{"compound": "non-crystalline Ni72Al18N10", "system": "melt-quenched, begun with parallel moments", "method": "LDA on PBEsol geometries", "remark": "a learned potential made the glass", "mean magnitude of the local magnetic moments [μB]": 0.00, "peak magnitude of the atomic magnetic moments [μB]": 0.00}
{"compound": "aqueous reaction Si(CH3)(OH)2-OSiH3 + H2O (Si–O cleavage, low-k organosilicate cluster model)", "system": "6 further explicit waters, in pure water, associative path", "method": "ωB97M-V/SMD//B3LYP-D4", "remark": "this method missed its lab check", "electronic energy of the pre-reaction complex with respect to the separated reactants [kJ mol⁻¹]": -53.5, "E_elec rel. to isolated reactants (TS1, Si-O formation, 2 × H transfer) [kJ mol⁻¹]": 31.7, "Eel(adduct intermediate) − Eel(separated reactants) [kJ mol⁻¹]": 24.3, "electronic energy of TS2 (Si-O bond cleavage) relative to the separated reactants [kJ mol⁻¹]": 36.5, "ΔE_elec of the product complex vs. separated reactants [kJ mol⁻¹]": -32.4}
{"compound": "cubic Y2O3", "space_group": "Ia-3", "system": "Cu on Y's site, on the Y site with 6 O neighbours at a mean 2.28 Å, net spin 2 μB at charge +2 and 1 μB at charge +1", "method": "r2SCAN", "remark": "the same atoms are lower as another defect; the spin is unsure; one charge would lose its carrier to a band; such values missed their lab check", "effective vibrational energy ħΩ of the charge +2 state along the +2/+1 configuration coordinate [meV]": 24, "ΔE_rel at q = +1, initial geometry q = +2 [eV]": 0.79, "electron–phonon coupling strength (Huang–Rhys factor) in charge state +1, from the geometry of charge state +2": 18, "effective vibrational energy ħΩ of the charge +1 state along the +2/+1 configuration coordinate [meV]": 35, "0 K emission peak width (FWHM) for capture of a CBM electron by the +2 charge state [eV]": 0.46}
{"compound": "C", "space_group": "Fd-3m", "system": "boron–oxygen defect pair (B_C–O_C), in its lowest form at each charge", "method": "r2SCAN", "charge-state transition level (+/0) referenced to the VBM [eV]": 0.78, "∂(ε(+1/0) − E_VBM)/∂P [meV/GPa]": 6, "pressure derivative of the (+1/0) level depth below the conduction-band minimum [meV/GPa]": 0}
{"compound": "IrF5/Ir(100)", "method": "r²SCAN+rVV10//rev-vdW-DF2", "remark": "the same calculation in rev-vdW-DF2 missed its lab check", "energy of adsorption (negative = exothermic) [eV]": -4.77, "energy of formation from Ir(s), HF(g) and H2(g) [eV]": 1.55}
{"compound": "amorphous In-Ga oxide (In:Ga = 1:1)", "system": "O atom (bonded to 2 In and 2 Ga; 3.00 Å from the defect) at interstitial H (charge -1; as a hydroxyl; nearest metals In at 2.4 Å, Ga at 2.6 Å, In at 2.8 Å, Ga at 3.1 Å and Ga at 3.3 Å)", "method": "HSE06 on r²SCAN geometries", "remark": "such values missed their lab check; a learned potential made the glass; metals trap two of the electrons, and in HSE06 such forms are almost never as stable as charge +1", "nuclear quadrupole coupling constant C_Q of ¹⁷O [MHz]": -2.70}
{"compound": "glassy Ga2O3", "system": "reaction Ga-O + HCl → Ga-Cl + H-O of one molecule with one Ga-O bond, at one 1.79 Å bond picked for a low transition state and for a low product, with the attacked Ga bonded to 4 O, and the leaving O to 2 Ga at an angle of 103° to the bond", "method": "r²SCAN+rVV10", "remark": "a learned potential made the glass; other bonds change too; the molecule falls apart with no barrier; the attacked bond doesn't fully break", "reaction-energy zero-point correction ΔZPE (free gas and pristine glass as reference) [eV]": 0.15}
{"compound": "Zr(NEtMe)4 adsorbed on hydroxylated wurtzite ZnO(0001), with 5.6 bridging OH per nm²", "system": "coverage 0.69 per nm², intact", "method": "r²SCAN+rVV10", "remark": "partly dissociated, with a bond stretched by over 18%; the slab has an unscreened polarization field; a bond of the surface opens", "shortest bond from adsorbate Zr to surface O [angstrom]": 2.21, "shortest bond from adsorbate N to surface Zn [angstrom]": 2.03, "largest-magnitude change in Zr-N bond length on adsorption (signed) [angstrom]": 0.374, "largest-magnitude change in C-N bond length on adsorption (signed) [angstrom]": 0.021, "largest-magnitude change in C-H bond length on adsorption (signed) [angstrom]": 0.017}